Simulation summary

Within GGA-PBEsol, rutile TiO2 with 1 Sr for Ti and 2 Ta for Ti in 16 formula units (lowest arrangement found, stress-free, space group P1, the ideal rutile cell's axes a ≤ b) (remark: not checked against measurements; the rutile cell can't hold a distortion that may lower it; undoped rutile TiO2 comes out much too soft; includes local shifts around the defects) is found to have an avg. Ti polar shift ∥ a of 0.059 Å, a mean Ti polar displacement along the b axis of 0.038 Å and a c component of the average Ti polar displacement of 0.070 Å. Within GGA-PBEsol, Pb-doped CaTiO3 perovskite (6 Pb replacing Ca per 8 f.u.) (disorder represented by one SQS, zero external stress, Pmm2 space group, a ≤ b ≤ c in pseudocubic notation) (remark: not checked against measurements; functionals give different forms of the perovskite cell; includes local shifts around the defects) is found to have an avg. Ti polar shift ∥ a of 0.000 Å, a mean Ti polar displacement along the b axis of 0.000 Å and a c component of the average Ti polar displacement of 0.436 Å. perovskite CaTiO3 with 1 In for Ti and 1 interstitial H in 8 formula units (lowest arrangement found, stress-free, space group P1, pseudocubic axes a ≤ b ≤ c) was studied in DFT-LDA (remark: not checked against measurements; includes local shifts around the defects), where its avg. Ti polar shift ∥ a equals 0.014 Å, its mean Ti polar displacement along the b axis equals 0.017 Å and its c component of the average Ti polar displacement equals 0.070 Å. Pb-doped SrTiO3 perovskite (4 Pb replacing Sr per 8 f.u.) (one special quasirandom structure relaxed to zero stress, space group P42mc, pseudocubic a ≤ b ≤ c) was studied in GGA-PBEsol (remark: not checked against measurements; omits the quantum motion that keeps real SrTiO3 non-polar; includes local shifts around the defects), where its avg. Ti polar shift ∥ a equals 0.000 Å, its mean Ti polar displacement along the b axis equals 0.000 Å and its c component of the average Ti polar displacement equals 0.213 Å. Within GGA-PBEsol, the RP-type layered perovskite Ba4Ti3O10 ((001)-oriented film under -2% biaxial strain, space group Fmm2 (No. 42), ideal RP cell setting with a ≤ b) (remark: not checked against measurements; functionals disagree on whether it's polar) is found to have an avg. Ti polar shift ∥ a of 0.012 Å, a mean Ti polar displacement along the b axis of 0.012 Å and a c component of the average Ti polar displacement of 0.000 Å.